Simulation summary

[r2SCAN] Si (110)/C49-TiSi2 interface: interfacial energy σ = 1.40 J m-2
[r2SCAN] TiN on ZnS(001): interfacial energy σ = 1.26 J m-2
[r2SCAN] CdSe (10-10)/NiAs interface: interfacial energy σ = 0.837 J m-2
[r2SCAN] InAs (001)/PtSi interface: interfacial energy σ = 0.669 J m-2
[r2SCAN] Ta on AlAs(110): interfacial energy σ = 0.806 J m-2
[r2SCAN] GaAs (001)/C49-TiSi2 interface: interfacial energy σ = 0.450 J m-2
[r2SCAN] Si (111)/LaGe interface: interfacial energy σ = 0.235 J m-2
[r2SCAN] Si (001)/Y5Si3 interface: interfacial energy σ = 0.468 J m-2
[r2SCAN] ZnS (110)/Tl interface: interfacial energy σ = 0.405 J m-2
[r2SCAN] Cd2SeTe (001)/NiAs interface: interfacial energy σ = 0.890 J m-2
[r2SCAN] SiGe (001)/V3Si interface: interfacial energy σ = 1.06 J m-2
[r2SCAN] Ga2AsSb (001)/Ca interface: interfacial energy σ = -3.67 J m-2
[r2SCAN] TiGe2 on CdSe(10-10): interfacial energy σ = 0.586 J m-2
[r2SCAN] Ca on BeTe(110): interfacial energy σ = -3.48 J m-2
[r2SCAN] BeTe (110)/Mg interface: interfacial energy σ = -0.197 J m-2
[r2SCAN] InGaP2 (110)/TiGe2 interface: interfacial energy σ = 0.541 J m-2
[r2SCAN] AlGaAs2 (001)/Sn interface: interfacial energy σ = 0.451 J m-2
[r2SCAN] CdSe (0001)/K interface: interfacial energy σ = -1.90 J m-2
[r2SCAN] BAs (110)/Lu interface: interfacial energy σ = -2.27 J m-2
[r2SCAN] GaP (001)/Sb interface: interfacial energy σ = 0.756 J m-2
[r2SCAN] Si (110)/Ru2Si interface: interfacial energy σ = -0.158 J m-2
[r2SCAN] CdSe (000-1)/Pd2Si interface: interfacial energy σ = 1.16 J m-2
[r2SCAN] BP (110)/C49-TiSi2 interface: interfacial energy σ = 1.73 J m-2
[r2SCAN] Cu on BeTe(001): interfacial energy σ = 1.20 J m-2